DFT results

1. MoPt2-type VNi₂: r2SCAN + spin-orbit coupling (remark: not checked against measurements) product of bulk resistivity and electron mean free path for current along a, with constant mean free path 4.22 ×10⁻¹⁶ Ω m², (ρ₀λ)_b, constant mean free path 6.62 ×10⁻¹⁶ Ω m², product of bulk resistivity and electron mean free path for current along c, with constant mean free path 19.9 ×10⁻¹⁶ Ω m², direction-averaged ρ₀λ product (constant mean free path approximation) 6.85 ×10⁻¹⁶ Ω m²
2. Heusler ScNi₂Sn, geometry optimized at the r²SCAN level: GGA-PBEsol product of bulk resistivity and electron mean free path, ρ₀λ, for constant mean free path 12.3 ×10⁻¹⁶ Ω m²
3. BaPt in P63/mmc, r2SCAN structure: LAK product of bulk resistivity and electron mean free path for current along a, with constant mean free path 49.5 ×10⁻¹⁶ Ω m², product of bulk resistivity and electron mean free path for current along c, with constant mean free path 42.9 ×10⁻¹⁶ Ω m², ratio λ/⟨σ⟩ of mean free path to direction-averaged conductivity (constant λ) 47.1 ×10⁻¹⁶ Ω m²
4. ZrIr in Cmcm: HSE (remark: not checked against measurements) product of bulk resistivity and electron mean free path for current along a, with constant mean free path 9.92 ×10⁻¹⁶ Ω m², (ρ₀λ)_b, constant mean free path 59.6 ×10⁻¹⁶ Ω m², product of bulk resistivity and electron mean free path for current along c, with constant mean free path 22.3 ×10⁻¹⁶ Ω m², direction-averaged ρ₀λ product (constant mean free path approximation) 18.5 ×10⁻¹⁶ Ω m²
5. YRh₂Si (yttrium rhodium silicide) in P6₃/mmc, geometry optimized at the r²SCAN level: HSE product of bulk resistivity and electron mean free path for current along a, with constant mean free path 71.0 ×10⁻¹⁶ Ω m², product of bulk resistivity and electron mean free path for current along c, with constant mean free path 12.3 ×10⁻¹⁶ Ω m², ratio λ/⟨σ⟩ of mean free path to direction-averaged conductivity (constant λ) 27.4 ×10⁻¹⁶ Ω m²
6. ScRh₃Si₇ (scandium rhodium silicide) in R3̄c, geometry optimized at the r²SCAN level: r2SCAN + spin-orbit coupling product of bulk resistivity and electron mean free path for current along a, with constant mean free path 51.3 ×10⁻¹⁶ Ω m², product of bulk resistivity and electron mean free path for current along c, with constant mean free path 130 ×10⁻¹⁶ Ω m², ratio λ/⟨σ⟩ of mean free path to direction-averaged conductivity (constant λ) 64.2 ×10⁻¹⁶ Ω m²
7. SrNiGe in Pnma, r2SCAN structure, axes b < a < c: HSE product of bulk resistivity and electron mean free path for current along a, with constant mean free path 58.4 ×10⁻¹⁶ Ω m², (ρ₀λ)_b, constant mean free path 26.7 ×10⁻¹⁶ Ω m², product of bulk resistivity and electron mean free path for current along c, with constant mean free path 27.5 ×10⁻¹⁶ Ω m², ratio λ/⟨σ⟩ of mean free path to direction-averaged conductivity (constant λ) 33.0 ×10⁻¹⁶ Ω m²
8. BaPdAs₂ (barium palladium arsenide) in Cmcm, r2SCAN-relaxed structure, c < a < b: LAK product of bulk resistivity and electron mean free path for current along a, with constant mean free path 20.3 ×10⁻¹⁶ Ω m², (ρ₀λ)_b, constant mean free path 73.9 ×10⁻¹⁶ Ω m², product of bulk resistivity and electron mean free path for current along c, with constant mean free path 15.8 ×10⁻¹⁶ Ω m², ratio λ/⟨σ⟩ of mean free path to direction-averaged conductivity (constant λ) 23.8 ×10⁻¹⁶ Ω m²